Calculated properties

Compound  Symmetry  experimental value  Method  Calculated band gap [eV]
aluminum antimonide (AlSb)  No. 216  band gap = 1.6 eV (300 K)  DD-RSH-CAM  1.77
cesium rubidium telluride (Cs3Rb5Te4)  No. 6  -  RS-DDH  3.28